First-principles data

## GaSb (F-43m), under uniaxial strain perpendicular to (110), in-plane lattice parameters fixed
HSE06 on r2SCAN geometries results
remark: not checked against measurements
ideal strength in uniaxial strain (estimated at r2SCAN's peak strain): 11.3 GPa

## TiAl (P4/mmm), L1_0 structure, uniaxial strain normal to (100), lateral lattice fixed
GGA-PBEsol results
remark: not checked against measurements; in r2SCAN an instability sets in before the peak
ideal strength in uniaxial strain (first peak of the true stress): 24.4 GPa
engineering tensile strain at the peak stress: 27 %

## AlAs (F-43m), under uniaxial strain perpendicular to (111), in-plane lattice parameters fixed
r²SCAN results
remark: not checked against measurements
ideal strength in uniaxial strain (first peak of the true stress): 14.7 GPa
engineering tensile strain at the peak stress: 16.5 %
ratio of the ideal strength to the longitudinal modulus: 0.095